We ran r2SCAN+U on AlSc2FeO6 (space group P-6m2) and found that its largest local moment is 3.79 μ_B, its volume magnetization μ0M is 0.00 T and its ferromagnetic stabilization energy relative to the lowest competing magnetic order is -239 meV per magnetic atom.

When HfCo2Si (space group Fm-3m) is calculated with r2SCAN meta-GGA, the largest local moment is 1.18 μ_B, the volume magnetization μ0M is 0.45 T, the absolute value of the spin polarization at EF is 100 % and the ferromagnetic stabilization energy relative to the lowest competing magnetic order is 146 meV per magnetic atom.

When CoHfLaSi (space group Pmm2) is calculated with r2SCAN meta-GGA, the largest local moment is 1.43 μ_B, the volume magnetization μ0M is 0.16 T and the absolute value of the spin polarization at EF is 17 %.

When Hg2Ru2O7 (space group Fd-3m) is calculated with HSE06+D3, the largest local moment is 1.47 μ_B, the volume magnetization μ0M is 0.00 T and the ferromagnetic stabilization energy relative to the lowest competing magnetic order is -63 meV per magnetic atom.

When RhNi3MnMg3 (space group R-3m) is calculated with r2SCAN meta-GGA, the largest local moment is 3.84 μ_B, the volume magnetization μ0M is 0.52 T, the absolute value of the spin polarization at EF is 18 % and the ferromagnetic stabilization energy relative to the lowest competing magnetic order is 62 meV per magnetic atom.

When PtNi4Co3 (space group Pmmm) is calculated with r2SCAN meta-GGA, the largest local moment is 2.10 μ_B, the absolute value of the spin polarization at EF is 61 % and the ferromagnetic stabilization energy relative to the lowest competing magnetic order is 43 meV per magnetic atom.

When ReFeF7 (space group C2/c) is calculated with HSE06+D3, the largest local moment is 3.43 μ_B, the volume magnetization μ0M is 0.00 T and the ferromagnetic stabilization energy relative to the lowest competing magnetic order is -21 meV per magnetic atom.

We ran r2SCAN+rVV10 on ZrHfFeS5 (space group P2_1/m) and found that its largest local moment is 3.00 μ_B, its volume magnetization μ0M is 0.00 T and its ferromagnetic stabilization energy relative to the lowest competing magnetic order is -335 meV per magnetic atom.

When CuMn2(PO4)3 (space group P-1) is calculated with HSE06 hybrid DFT, the largest local moment is 3.25 μ_B, the volume magnetization μ0M is 0.00 T and the ferromagnetic stabilization energy relative to the lowest competing magnetic order is -3 meV per magnetic atom.

We ran r2SCAN meta-GGA on Ru2VB (space group P2_1/c) (remark: the magnetic order is undecided) and found that its largest local moment is 0.24 μ_B, its volume magnetization μ0M is 0.00 T, its absolute value of the spin polarization at EF is 0.00 % and its ferromagnetic stabilization energy relative to the lowest competing magnetic order is -3 meV per magnetic atom.

When V5La2Sb3 (space group P-3m1) is calculated with r2SCAN+rVV10, the largest local moment is 1.14 μ_B, the volume magnetization μ0M is 0.00 T, the absolute value of the spin polarization at EF is 0.00 % and the ferromagnetic stabilization energy relative to the lowest competing magnetic order is -12 meV per magnetic atom.

We ran r2SCAN+U on VFeMnF6 (space group C2) and found that its largest local moment is 4.25 μ_B, its volume magnetization μ0M is 0.63 T and its ferromagnetic stabilization energy relative to the lowest competing magnetic order is -11 meV per magnetic atom.

We ran r2SCAN+U+rVV10 on MnFe2O4 (space group R-3m) and found that its largest local moment is 4.06 μ_B, its volume magnetization μ0M is 0.00 T and its ferromagnetic stabilization energy relative to the lowest competing magnetic order is -250 meV per magnetic atom. In the lab, MnFe2O4 (spinel, Fd-3m) shows an ordered moment of 4.6 μB (powder, for Mn, 4.2 K, mean over tetrahedral A site, about 81% Mn, rest Fe, neutron diffraction) and a saturation magnetisation of 0.5 T (saturation).

When WHfMn2O6 (space group P1) is calculated with r2SCAN+U, the largest local moment is 4.16 μ_B, the volume magnetization μ0M is 0.78 T and the ferromagnetic stabilization energy relative to the lowest competing magnetic order is -54 meV per magnetic atom.

We ran r2SCAN meta-GGA on Sc5PdH4 (space group P4/mmm) (remark: the magnetic order is undecided) and found that its largest local moment is 0.28 μ_B, its volume magnetization μ0M is 0.16 T, its absolute value of the spin polarization at EF is 42 % and its ferromagnetic stabilization energy relative to the lowest competing magnetic order is 2 meV per magnetic atom.

When Cr3Sc2O12 (space group P-3) is calculated with r2SCAN meta-GGA (remark: the magnetic order is undecided), the largest local moment is 2.14 μ_B, the volume magnetization μ0M is 0.04 T, the absolute value of the spin polarization at EF is 68 % and the ferromagnetic stabilization energy relative to the lowest competing magnetic order is -1 meV per magnetic atom.

We ran r2SCAN meta-GGA on RuZnY2O6 (space group P2_1/c) and found that its largest local moment is 1.89 μ_B, its volume magnetization μ0M is 0.00 T and its ferromagnetic stabilization energy relative to the lowest competing magnetic order is -295 meV per magnetic atom.

We ran r2SCAN meta-GGA on Cr8Zn2CuGdS16 (space group R3m) and found that its largest local moment is 6.98 μ_B, its volume magnetization μ0M is 0.00 T and its ferromagnetic stabilization energy relative to the lowest competing magnetic order is -1 meV per magnetic atom.

When Ti8Ni2SrNaN12 (space group C2/m) is calculated with r2SCAN meta-GGA (remark: the magnetic order is undecided), the largest local moment is 0.75 μ_B, the volume magnetization μ0M is 0.06 T, the absolute value of the spin polarization at EF is 48 % and the ferromagnetic stabilization energy relative to the lowest competing magnetic order is 0.0 meV per magnetic atom.

When CoCaN (space group P4_2/mmc) is calculated with r2SCAN meta-GGA, the largest local moment is 1.40 μ_B, the volume magnetization μ0M is 0.00 T and the ferromagnetic stabilization energy relative to the lowest competing magnetic order is -240.9 meV per magnetic atom.

When FeTa3O6F6 (space group P21/c) is calculated with r2SCAN+U+rVV10 (remark: the magnetic order is undecided), the largest local moment is 4.12 μ_B, the volume magnetization μ0M is 0.00 T and the ferromagnetic stabilization energy relative to the lowest competing magnetic order is 0.0 meV per magnetic atom.

We ran r2SCAN+U on KBaLaTi2ReO9 (space group P3m1) and found that its largest local moment is 1.17 μ_B, its volume magnetization μ0M is 0.00 T and its ferromagnetic stabilization energy relative to the lowest competing magnetic order is -141.2 meV per magnetic atom.

We ran r2SCAN meta-GGA on NiCaN2 (space group Pccm) and found that its largest local moment is 0.65 μ_B, its volume magnetization μ0M is 0.00 T and its absolute value of the spin polarization at EF is 0.00 %.

When VIrBi2Te6 (space group P3) is calculated with r2SCAN+rVV10 (remark: the magnetic order is undecided), the largest local moment is 2.72 μ_B, the volume magnetization μ0M is 0.02 T, the absolute value of the spin polarization at EF is 15 % and the ferromagnetic stabilization energy relative to the lowest competing magnetic order is 0.0 meV per magnetic atom.